According to HSE, a threefold-coordinated Si with two Si and one O neighbours and a dangling bond, near the SiO2/Si(001) interface (model 3) (0.7 Å into the Si from interface 2, total charge -1, reaction: Si-H + H in a bond of the channel → bare Si + H2) (remark: one path at one site in one model; the bonds that change differ from those named; the products have a lower arrangement; this method missed its lab check) has an energy of the final state relative to the neutral dangling bond alone, H2 in the gas and an electron at the conduction edge of Si of 0.86 eV.